Computed values

DFT-r2SCAN run on zinc blende gallium arsenide, Cl dopant on an As site (Cl(As)), charge-neutral defect, Cl displaced from the lattice site after relaxation (remark: rough, as an atom is too loosely held to be harmonic) finished: Cl–Ga stretching force constant for the 2 nearest Ga atoms among the neighbors of Cl and of its initial site = 2.0 eV/Å², Cl–Ga bond-stretching force constant (3rd to 4th closest Ga atoms among the neighbours of Cl and of its original site) = 0.7 eV/Å²